{"compound": "tetragonal TiV3", "space_group": "P4/nmm, No. 129", "method": "HSE03", "calculated Eg [eV]": 0.00}
{"compound": "hexagonal NbAu2", "space_group": "P6/mmm, No. 191", "system": "Sb-for-Au substitution (Sb_Au), 1 in 18", "method": "HISS", "DOS within ~0.4 eV of EF [states/eV per atom]": 0.391}
{"compound": "SbTe5", "space_group": "P2/m", "system": "neutral Te vacancy (next to 6 Te), 48-atom cell, Sb-rich", "method": "DFT-PBEsol", "defect formation energy [eV]": 0.94}
{"compound": "hexagonal Sc2SeS", "space_group": "P6_3/mmc, No. 194", "system": "(11-20) surface, 3.7 Å film", "method": "DFT-r2SCAN", "DOS within ~0.4 eV of EF [states/eV per atom]": 0.640}
{"compound": "tetragonal Ti3TaIn2", "space_group": "P4/mmm, No. 123", "system": "(110) surface, 9.3 Å film", "method": "WC", "work function φ [eV]": 4.43}
{"compound": "rhombohedral Sc4Ir2Si", "space_group": "R-3m, No. 166", "method": "DFT-PBEsol", "K0 [GPa]": 126}
{"compound": "tetragonal MgLa2YO", "space_group": "P4/mmm, No. 123", "system": "neutral Mg antisite on the La site (Mg_La), 30-atom cell", "method": "DFT-HSE06", "DOS within ~0.4 eV of EF [states/eV per atom]": 0.663}
{"compound": "orthorhombic uranium borocarbide (UBC)", "space_group": "Cmcm, No. 63", "method": "SG4", "remark": "doubtful: it includes the strain energy of another functional's geometry", "E_f [eV/atom]": -0.47}
{"compound": "Pd5Cu4", "space_group": "I4/mmm", "system": "neutral Pd vacancy (next to 6 Cu and 6 Pd), 27-atom cell, Cu-rich", "method": "DFT-HSE06", "remark": "doubtful: it includes the strain energy of another functional's geometry", "defect formation energy [eV]": 0.93}
{"compound": "monoclinic BaPt2P3", "space_group": "P2_1/c, No. 14", "method": "BEEF-vdW", "remark": "doubtful: it includes the strain energy of another functional's geometry", "E_f [eV/atom]": -0.89}
{"compound": "MgBi2", "space_group": "C2/m", "system": "neutral Bi-on-Mg antisite, 36-atom cell", "method": "DFT-r2SCAN", "remark": "doubtful: the cells may differ in a second way, such as a distortion that only some of them made, so their differences needn't come from the stated change", "mean radial displacement of the defect's first coordination shell (positive outward) [angstrom]": 0.123, "max. displacement of host atoms [angstrom]": 0.547}
{"compound": "cubic Ir3In7", "space_group": "Im-3m, No. 229", "system": "neutral Ir antisite on the In site (Ir_In) (7-fold site), 40-atom cell", "method": "DFT-PBEsol", "remark": "doubtful", "net magnetic moment of the simulation cell (spin only) [μB]": 0.464, "maximum site-projected spin moment [μB]": 0.133}
{"compound": "tetragonal V2MoMn", "space_group": "P4/mmm, No. 123", "method": "HSEsol", "DOS within ~0.4 eV of EF [states/eV per atom]": 0.463}
{"compound": "TiAuAl", "system": "(11-20) film, about 11 Å thick", "method": "DFT-PBEsol", "work function φ [eV]": 4.59}
{"compound": "pyrite-type GeN2", "method": "rMS-RPBEl", "calculated largest eigenvalue gap in the neighborhood of the Fermi level [eV]": 2.639, "calculated HOMO-LUMO energy gap ΔEHL [eV]": 2.639}
{"compound": "triclinic PtAgCu8Al2", "space_group": "P1, No. 1", "method": "DFT (LDA)", "DOS within ~0.4 eV of EF [states/eV per atom]": 0.276}
{"compound": "trigonal SrSnP2O8", "space_group": "P-3, No. 147", "system": "neutral H interstitial (H_i), 36-atom cell", "method": "r2SCANh", "calculated largest eigenvalue gap in the neighborhood of the Fermi level [eV]": 3.003, "calculated HOMO-LUMO energy gap ΔEHL [eV]": 1.321, "net magnetic moment of the simulation cell (spin only) [μB]": 1, "maximum site-projected spin moment [μB]": 0.447, "experimental value": "undoped SrSnP2O8 (phase not stated): optical gap = 3.76 eV (UV absorption edge, UV-Vis absorption)"}
{"compound": "tetragonal Pd4Zn2GaSn", "space_group": "P4/mmm, No. 123", "system": "Al-for-Zn substitution (Al_Zn) (14-fold site), 1 in 8", "method": "DFT-HSE06", "energy of substitution [eV]": -0.46}
{"compound": "monoclinic Hf2TaSn2Se10", "space_group": "C2/m, No. 12", "method": "rVV10", "volume per atom [Å³/atom]": 26.2}
{"compound": "orthorhombic TiNbMoCo", "space_group": "Imm2, No. 44", "system": "(010) surface, 6.4 Å film", "method": "DFT-r2SCAN", "average nearest-neighbor distance [angstrom]": 2.592, "film thickness t from the outermost nuclear positions [angstrom]": 4.245, "closest atom–atom distance [angstrom]": 2.409}
{"compound": "tetragonal silver tantalate", "system": "(100) surface, 11.0 Å film", "method": "r2SCAN+rVV10", "ionization potential (IP) [eV]": 6.38}
{"compound": "CdSe", "space_group": "Fm-3m", "system": "Pt substituting for Cd, 1 in 27", "method": "DFT-PBEsol", "DOS within ~0.4 eV of EF [states/eV per atom]": 0.144}
{"compound": "tetragonal SnGeC2", "space_group": "P-4m2, No. 115", "method": "DFT-HSE06", "volume per atom [Å³/atom]": 13.8}
{"compound": "LaAsP", "space_group": "P21/c", "system": "(001) surface, 10.1 Å film", "method": "PET-OMAD-S (machine-learned potential)", "surface formation energy [J/m2]": 0.83}
{"compound": "orthorhombic CaLaIrCu", "space_group": "Amm2, No. 38", "method": "DFT-PBEsol", "E_f [eV/atom]": -0.36}
{"compound": "monoclinic Ba2Sc2CuAgSe6", "space_group": "Pm, No. 6", "method": "DFT-HSE06", "average nearest-neighbor distance around Cu (CN = 6) [angstrom]": 2.675, "average nearest-neighbor distance around Ag (CN = 6) [angstrom]": 2.708}
{"compound": "rhombohedral CaPdAgZn", "space_group": "R3m, No. 160", "system": "(11-20) surface, 8.8 Å film", "method": "SCAN+rVV10", "calculated Eg [eV]": 0.00}
{"compound": "hexagonal Hf4AlC2Se", "space_group": "P-6m2, No. 187", "method": "vdW-DF3-opt1", "remark": "doubtful: it includes the strain energy of another functional's geometry", "E_f [eV/atom]": -1.01}
{"compound": "tin arsenide (SnAs)", "system": "P-for-As substitution (P_As) in a sheet, 1 in 18", "method": "DFT (LDA)", "energy of substitution [eV]": 0.14}
{"compound": "CaNi2Zn3", "space_group": "P6/mmm", "system": "Fe substituting for Ni, 1 in 12", "method": "HSEsol", "degree of spin polarisation around EF [%]": 0.09, "net magnetic moment of the simulation cell (spin only) [μB]": 2.33, "maximum site-projected spin moment [μB]": 2.964}
{"compound": "epsilon-InSe", "space_group": "P-6m2", "system": "Cu substituting for Se (site 1 of 2), 1 in 16", "method": "DFT-HSE06", "calculated HOMO-LUMO energy gap ΔEHL [eV]": 0.000}
{"compound": "tetragonal RhCo2Ni", "space_group": "P4mm, No. 99", "system": "(110) surface, 5.4 Å film", "method": "rMS-RPBEl", "net magnetic moment μ [μB/atom]": 1.41}